{"formula": "amorphous HfO2–Sc2O3–TiO2 (75 mol% HfO2, 8.7 mol% Sc2O3, 16.3 mol% TiO2)", "xc": "r2SCAN+rVV10", "remark": "a learned potential made the glass", "harmonic phonon specific heat at 500 K [J/g·K]": 0.386, "harmonic phonon specific heat at 600 K [J/g·K]": 0.399}
{"formula": "amorphous SiO2–Li2O (97.4 mol% SiO2, 2.6 mol% Li2O)", "xc": "r2SCAN+rVV10", "remark": "a learned potential made the glass", "harmonic phonon specific heat at 100 K [J/g·K]": 0.263, "harmonic phonon specific heat at 150 K [J/g·K]": 0.416, "harmonic phonon specific heat at 200 K [J/g·K]": 0.545, "harmonic phonon specific heat at 250 K [J/g·K]": 0.654, "harmonic phonon specific heat at 300 K [J/g·K]": 0.746, "harmonic phonon specific heat at 400 K [J/g·K]": 0.888}
{"formula": "amorphous SiO2–Al2O3–TiO2–ZrO2 (71.4 mol% SiO2, 9.9 mol% Al2O3, 12.1 mol% TiO2, 6.6 mol% ZrO2)", "xc": "r2SCAN+rVV10", "remark": "a learned potential made the glass", "harmonic phonon specific heat at 500 K [J/g·K]": 0.905, "harmonic phonon specific heat at 600 K [J/g·K]": 0.960}
{"formula": "amorphous As21Sb46Se33 (at.%)", "xc": "r2SCAN+rVV10", "remark": "a learned potential made the glass", "harmonic phonon specific heat at 500 K [J/g·K]": 0.252, "harmonic phonon specific heat at 600 K [J/g·K]": 0.253}